Calculated properties

formula; space group; theory; average nearest-neighbor distance at the 10-coordinate Hg site [angstrom]
Ga4 Hg2 In1; C2/m; DFT-PBEsol; 3.095
Hg3 Mg1 Sr2; Cm; DFT-r2SCAN; 3.327